DFT results

DFT-HSE06 run on BaCa2PSb (P4mm) finished: calculated smallest direct gap = 2.29 eV, calculated band gap with SOC = 2.06 eV, calculated minimum direct band gap with spin-orbit coupling = 2.13 eV
DFT-HSE06 run on SrAg2F6 (strontium silver fluoride) (Cmcm) finished: calculated smallest direct gap = 2.98 eV